Calculated properties

vacancy on the Si site near the interface of the HfO2/SiO2 layers on Si(001), interface 1: upper (001) face of Si next to SiO2, distance into Si: 4.4 Å, site coordination: 4 Si
functional: HISS
remark: one site in one model; a metastable level in HSE06; a nearby site is lower; a lower state of another sort isn't counted; a broken-symmetry spin state; the same calculation in HSE06 missed its lab check
thermodynamic transition level ε(+1/0) relative to the Si valence band maximum: 0.18 eV

gallium zinc oxide (amorphous, 1 Ga per 1 Zn), O atom (bonded to 2 Ga and 1 Zn; 3.00 Å from the defect) at interstitial H (charge +1; as a hydroxyl; nearest metals Ga at 2.4 Å, Ga at 2.4 Å, Zn at 2.5 Å, Zn at 2.6 Å and Zn at 2.9 Å)
functional: DFT (r2SCAN)
remark: not checked against measurements; a learned potential made the glass; without the cell's charged background, about 0.2 eV higher per unit of positive charge; with the core hole its sign may differ
O 1s XPS binding energy shift (initial-state approximation) referenced to the mean of all O sites in the defect-free film: -0.11 eV
initial-state ΔBE(O 1s) vs. the same atom without the defect: 0.36 eV

Σ83 (735)[11-2] symmetric tilt grain boundary in rock-salt ZrN
functional: DFT (r2SCAN)
closest N-N approach: 2.60 Å
nearest-neighbour N–Zr spacing (minimum): 2.12 Å
closest Zr-Zr approach: 2.88 Å

Ru on an Al site at the Σ7 (321)[-111] symmetric tilt grain boundary of CsCl-structured NiAl, substituted for the most compressed Al atom, one solute atom per 0.92 nm² of grain boundary
functional: DFT (r2SCAN)
remark: not checked against measurements
ΔE_seg from a substitutional site in bulk NiAl (negative = attractive): -0.36 eV

monoclinic ZrO2 (space group P2_1/c), Ga_Zr-Si_Zr pair, charge 0, spin 1/2, about C1 symmetry, nucleus: O with 1 Si at 1.64 Å, 1 Ga at 2.04 Å and 1 Zr at 2.19 Å, 4.25 Å from the atom with the most spin
functional: hybrid DFT (HSE06)
remark: a lower, rearranged state exists
p contribution to the site's PAW-sphere spin magnetisation: 0.018 electrons

excess Rh atom in non-crystalline TeO2, q = +1, mean over supercells
functional: DFT (r2SCAN)
remark: a learned potential made the glass
atoms-in-molecules charge of Rh in the pre-migration state: 0.78 e
M_tot (initial state of migration): 0.0 μB
minimum Rh–neighbour separation at the beginning of the migration path: 2.00 Å
glass strain energy at the initial minimum of the migration path: 3.50 eV

the aqueous cleavage of the Si-Si bond of SiH3-SiH3 (a cluster model of silicon) by F⁻, 1 further explicit water, etchant at 1 mol/L, associative path
functional: DLPNO-CCSD(T)/CBS//B3LYP-D4 plus ωB97M-V/SMD solvation
remark: this method missed its lab check; with so few waters the separated reactants lie too high, so the etchant seems too reactive
ΔGRC relative to isolated reactants (T = 25 °C): 25.2 kJ mol⁻¹
ΔG(INT1, adduct) at 25 °C relative to separated reactants: 19.4 kJ mol⁻¹
ΔG(separated reactants → Int2) at 25 °C, with the bond cleaved and a new substituent on the central atom: 42.6 kJ mol⁻¹
G_rel of intermediate 3 (bond cleaved, new substituent on the central atom, 25 °C, zero at isolated reactants): 42.9 kJ mol⁻¹
ΔG(isolated reactants → H-transfer TS4) at 25 °C: 49.7 kJ mol⁻¹
product-complex free energy at 25 °C, referenced to the free reactants: -64.9 kJ mol⁻¹

ZrSiO4 (space group I41/amd), vacancy of O next to a vacancy of O, charge -3, spin 1/2, about C1 symmetry, nucleus: O with 1 Si at 1.61 Å and 2 Zr at 2.18 to 2.42 Å, 3.73 Å from the atom with the most spin
functional: hybrid DFT (HSE06)
remark: the sign means little, as η is near 1
¹⁷O quadrupolar coupling constant CQ: -2.58 MHz
EFG asymmetry parameter η: 0.98

otherwise H-covered Si(001)-2×1, reaction F* + H* → HF(g) (recombinative desorption) at facing atoms of two dimer rows (Si-F and Si-H), 2.36 nm² cell
functional: HSE06-D3(BJ)//r2SCAN+rVV10
remark: its k-points omit Γ, so the gap may be too wide
lowest unoccupied orbital energy of the slab on the vacuum scale after the step, once any gaseous product has left: -3.75 eV

amorphous SiO2 with 4.1 OH per nm², band of the antisymmetric Si-O stretch of O bonded to two Si (one mode per cell) at the reacting site after the step O-H* + SiMe3(NC4H8) → O-SiMe2(NC4H8)* + CH4, 1.5 nm² cell
functional: r2SCAN+rVV10
remark: not checked against measurements; one small patch, and a learned potential made the glass; the product may have lower forms
infrared band strength per cell for out-of-plane polarisation: 240 km/mol

LaF3(0001), ligand transfer F* + B(CH3)3 → CH3* + BF(CH3)2, which hands CH3 to a top La atom (originally bonded to 9 F), 1.33 nm² cell
functional: r2SCAN+rVV10
remark: not checked against measurements
E_ads of the reactant prior to reaction (more negative = stronger binding): -0.73 eV
reaction energy from the separated reactants to the separated products: 1.41 eV
reaction energy with products still adsorbed, relative to the separated reactants: 0.85 eV
ΔE_des of the gaseous product: 0.55 eV

monoclinic HfO2 (space group P2_1/c), La_Hf-Zr_Hf pair, charge +2, spin 3/2, about C1 symmetry, nucleus: Hf with 7 O at 2.00 to 2.30 Å, 7.45 Å from the atom with the most spin
functional: hybrid DFT (HSE06)
Voronoi atomic spin population ρ: -0.013 electrons
s contribution to the site's PAW-sphere spin magnetisation: -0.001 electrons
d-projected spin magnetization within the atom's PAW sphere: -0.013 electrons